At the LAK on r2SCAN geometries level, a Zn atom (neighbours O at 1.93, 1.99, 2.02 and 2.14 Å; nearest metal Zn at 2.71 Å; 3.87 Å from the defect) at an O vacancy holding one H (charge 0; as H on metal; the missing O was bonded to 2 In and 1 Ga; nearest metals Ga at 1.7 Å, In at 2.6 Å, Ga at 2.9 Å, Zn at 3.2 Å and Ga at 3.5 Å) in amorphous InGaZnO4 of low density (5.53 g/cm³) (remark: not checked against measurements; a learned potential made the glass; it may ionize in a larger cell; the isotropic part lacks core polarization; this form is never the stable one in HSE06) shows an A_iso(⁶⁷Zn) of 21.2 MHz, a smallest-magnitude principal component of the zinc-67 hyperfine interaction of 19.9 MHz, a ⁶⁷Zn hyperfine coupling A_yy (intermediate-magnitude principal value) of 20.9 MHz and a principal ⁶⁷Zn HFCC (largest in magnitude) of 22.7 MHz.